Calculated properties

HSEsol run on matlockite-type BiOI, 2D slab, 1 ML finished: electron affinity = 4.74 eV
LDA run on monoclinic Bi2SbGaTe6 (Cm, no. 8), 2D slab, layer count 2 (remark: doubtful) finished: electron affinity = 5.04 eV
LDA run on o-HfO2 (Pca2_1, no. 29), (010) face, film thickness 10.1 Å finished: electron affinity = 4.14 eV [measured: HfO2 (phase not stated): electron affinity 2.7 eV]
HSE06 run on rhombohedral Be3ZnS2Te2 (R3m, no. 160), (11-20) face, film thickness 5.8 Å finished: electron affinity = 3.78 eV
HSE06@PBE run on trigonal InGaAlP3 (P3m1, no. 156), (11-20) face, film thickness 4.0 Å finished: electron affinity = 3.42 eV
PBE+rVV10L run on rhombohedral Pt2PBr (R3m, no. 160), 2D slab, 1 ML (remark: doubtful) finished: electron affinity = 5.01 eV
r2SCAN run on rock-salt AlN, (001) face, film thickness 10.1 Å finished: electron affinity = 1.09 eV [measured: AlN (wurtzite, P63mc): electron affinity 1.9 eV (298 K)]
revPBE run on monoclinic ordered Sb2S1.5Te1.5 (C2/m, no. 12), (010) face, film thickness 6.1 Å finished: electron affinity = 4.27 eV